With PW91, we obtain for tetragonal K2SnBr6 (#128) (remark: doubtful: it includes the strain energy of another functional's geometry) a structural energy difference relative to the Fm-3m form of -9.45 meV per atom.
With MACE-MPA-0 (machine-learned potential), we obtain for BaBiO3 (Pm-3m) (started as Pm-3m) a structural energy difference relative to the Fm-3m form of 0.00 meV per atom.
With RPBE, we obtain for anticotunnite Rb2S a structural energy difference relative to the Fm-3m form of 35.38 meV per atom.
With PBEsol+D3(BJ), we obtain for Na2S (P63/mmc) a structural energy difference relative to the Fm-3m form of 49.29 meV per atom.
Calculations on Ba2BiTaO6 (#148) with PBEsol yield a structural energy difference relative to the Fm-3m form of -24.10 meV per atom.
Calculations on monoclinic Ba2BiSbO6 with PBE yield a structural energy difference relative to the Fm-3m form of -13.48 meV per atom.
With RPBE, we obtain for K2SnCl6 (P21/c) (remark: doubtful: it includes the strain energy of another functional's geometry) a structural energy difference relative to the Fm-3m form of -12.94 meV per atom.
Calculations on Cu2Te (#15) with revPBE+D3 (remark: doubtful: it includes the strain energy of another functional's geometry) yield a structural energy difference relative to the Fm-3m form of -0.46 meV per atom.
Calculations on Pb2ZrNbO6 (#160) with revPBE (remark: doubtful: it includes the strain energy of another functional's geometry) yield a structural energy difference relative to the Fm-3m form of -4.38 meV per atom.
With PBE+D3(BJ), we obtain for ZrS2 (#141) a structural energy difference relative to the Fm-3m form of -119.0 meV per atom.
Calculations on BaSrZr2O6 (#123) with r²SCAN (remark: doubtful: it includes the strain energy of another functional's geometry) yield a structural energy difference relative to the Fm-3m form of -3.59 meV per atom.
With r²SCAN+rVV10, we obtain for Ba2ZrTiO6 (#225) (started as R3m) (remark: doubtful: it includes the strain energy of another functional's geometry) a structural energy difference relative to the Fm-3m form of 0.02 meV per atom.